First-principles data

| compound | space group | method | result |
|---|---|---|---|
| TaW₃S₅Te₃ | #6 | r²SCAN+rVV10 | a-axis length 5.750 Å; b-axis length 3.317 Å; c-axis length 13.36 Å |
| Fe₄CoSi | #123 | r²SCAN+rVV10 | magnetic moment 1.9 μ_B/atom |